MFM capacitor at V = 0 (film: Pca21 Hf0.5Zr0.5O2 (001), both electrodes: Rh (111)), idealized single-domain stack with sharp interfaces, ordered alloy film of 8 cation planes, its in-plane lattice imposed on cubic close-packed Rh, polarization taken as the change from cubic fluorite
functional: r2SCAN+rVV10
remark: not checked against measurements
mean out-of-plane polar cation-anion offset in the bulk: 0.29 Å

a shorted capacitor of wurtzite Al0.67Sc0.33N (0001) between Al(111) electrodes, 8 cation planes thick, ordered alloy with zigzag chains of the rarer cation, fcc Al strained to fit the film, abrupt single-domain model, with 1/3 F added for each outermost cation at its top interface, polarized away from the top interface
functional: r2SCAN+rVV10
remark: not checked against measurements
mean out-of-plane polar cation-anion offset in the bulk: 0.50 Å

short-circuited Ir(001)/Hf0.5Zr0.5O2(001)/Ir(001) capacitor with the film in the ferroelectric Pca2_1 phase, idealized single-domain stack with sharp interfaces, ordered alloy film of 8 cation planes, its in-plane lattice imposed on cubic close-packed Ir, polarization taken as the change from cubic fluorite
functional: r2SCAN+rVV10
remark: not checked against measurements
mean out-of-plane polar cation-anion offset in the bulk: 0.29 Å

(0001)-oriented wurtzite Ga0.67Sc0.33N between short-circuited tantalum-terminated TaN(111) electrodes, 8 cation layers thick, ordered alloy with zigzag minority-cation chains, rock-salt TaN strained to match the film, single domain
functional: r2SCAN+rVV10
remark: not checked against measurements
mean out-of-plane polar cation-anion offset in the bulk: 0.58 Å

short-circuited CoSi2/o-HfO2/CoSi2 heterostructure (polar Pca2_1 phase, Si-terminated electrodes, all layers (001)-oriented), 8 cation planes in the film, lattice mismatch taken up by straining the CaF2-type CoSi2, sharp-interface monodomain model, polarization relative to the cubic fluorite parent
functional: r2SCAN+rVV10
remark: not checked against measurements
mean out-of-plane polar cation-anion offset in the bulk: 0.29 Å

MFM capacitor at V = 0 (film: Pca21 ZrO2 (001), both electrodes: W (110)), 6-cation-plane slab, tungsten in the bcc structure strained in plane to fit the ferroelectric, abrupt interfaces, no domain walls, polarization taken relative to the cubic CaF2-type phase
functional: r2SCAN+rVV10
remark: not checked against measurements
mean out-of-plane polar cation-anion offset in the bulk: 0.29 Å

wurtzite AlN(0001) capacitor with Hf(0001) electrodes under short-circuit boundary conditions, 8 cation planes thick, hcp Hf strained to fit the film, single domain
functional: r2SCAN+rVV10
remark: not checked against measurements
mean out-of-plane polar cation-anion offset in the bulk: 0.59 Å

short-circuited VN/o-HfO2/VN heterostructure (polar Pca2_1 phase, N-terminated electrodes, all layers (111)-oriented), monodomain film of 6 cation layers, rocksalt VN electrodes strained to the film lattice, sharp interfaces, P relative to cubic fluorite
functional: r2SCAN+rVV10
remark: not checked against measurements
mean out-of-plane polar cation-anion offset in the bulk: 0.17 Å

short-circuited MoN/wz-GaN/MoN heterostructure (N-terminated electrodes, all layers (0001)-oriented), 8-cation-layer film, MoN electrodes (NiAs structure) strained to the film's lattice, monodomain, sharp interfaces
functional: r2SCAN+rVV10
remark: not checked against measurements
mean out-of-plane polar cation-anion offset in the bulk: 0.64 Å

MFM capacitor at V = 0 (film: Pca21 Hf0.5Zr0.5O2 (001), both electrodes: W (110)), sharp-interface monodomain model, 6 cation planes, ordered alloy supercell, W (bcc, Im-3m) strained to the film's in-plane cell, cubic fluorite reference for P
functional: r2SCAN+rVV10
remark: not checked against measurements
mean out-of-plane polar cation-anion offset in the bulk: 0.29 Å

polar o-phase (Pca21) Hf0.5Zr0.5O2(001) capacitor with VO2-terminated SrVO3(001) top and bottom electrodes shorted together, 8 cation planes thick, ordered alloy, cubic perovskite SrVO3 strained to fit the film, abrupt single-domain model, polarization counted from cubic fluorite
functional: r2SCAN+rVV10
remark: not checked against measurements
mean out-of-plane polar cation-anion offset in the bulk: 0.29 Å

short-circuited CoSi2/o-Hf0.5Zr0.5O2/CoSi2 heterostructure (polar Pca2_1 phase, Si-terminated electrodes, all layers (001)-oriented), 8 cation planes thick, ordered alloy, fluorite-type CoSi2 strained to fit the film, abrupt single-domain model, polarization counted from cubic fluorite, with 1 O removed for each outermost cation at its top interface, polarized toward the top interface
functional: r2SCAN+rVV10
remark: not checked against measurements
mean out-of-plane polar cation-anion offset in the bulk: 0.29 Å

BaTiO3(001) thin-film capacitor (polar tetragonal P4mm phase) with Ru-terminated RuAl(001) electrodes at zero bias (short circuit), 16 cation planes thick, ending in TiO2 below and BaO above, CsCl-type RuAl strained to fit the film, abrupt single-domain model, polarized away from the top interface
functional: r2SCAN+rVV10
remark: not checked against measurements
mean out-of-plane polar cation-anion offset in the bulk: 0.14 Å

a shorted capacitor of wurtzite AlN (0001) between Cu(001) electrodes, 8 cation planes thick, fcc Cu strained to fit the film, abrupt single-domain model
functional: r2SCAN+rVV10
remark: not checked against measurements
mean out-of-plane polar cation-anion offset in the bulk: 0.59 Å

(0001)-oriented wurtzite GaN between short-circuited oxygen-terminated IrO2(101) electrodes, 8 cation layers, rutile IrO2 strained to match the film, single-domain state
functional: r2SCAN+rVV10
remark: not checked against measurements
mean out-of-plane polar cation-anion offset in the bulk: 0.64 Å

short-circuited Rh(110)/wurtzite Al0.67Sc0.33N(0001)/Rh(110) capacitor, single-domain film of 8 cation layers, minority cations ordered in zigzag chains, sharp interfaces, fcc Rh electrodes strained to the film lattice
functional: r2SCAN+rVV10
remark: not checked against measurements
mean out-of-plane polar cation-anion offset in the bulk: 0.50 Å